- single F atom on a pristine freestanding 1H-WSe₂ monolayer: transition-state theory on HSE06-D3(BJ) on r²SCAN+rVV10 geometries (remark: not checked against measurements; the atom probably desorbs more easily than it passes; rough, by a factor of ten or more; no tunnelling) log₁₀(k/s⁻¹) for through-sheet barrier crossing from the landing site at 25 °C -41.7, log₁₀(k/s⁻¹) for through-sheet barrier crossing from the landing site at 400 °C -12.0
- one O atom on suspended graphene with a hexavacancy whose 6 rim carbons are each passivated by one F: transition-state theory on rev-vdW-DF2 on r²SCAN+rVV10 geometries (remark: not checked against measurements; only between two bound sites, not for getting free; rough, by a factor of ten or more; no tunnelling) log₁₀(k/s⁻¹) for through-sheet barrier crossing from the landing site at 25 °C -2.8, log₁₀(k/s⁻¹) for through-sheet barrier crossing from the landing site at 400 °C 6.0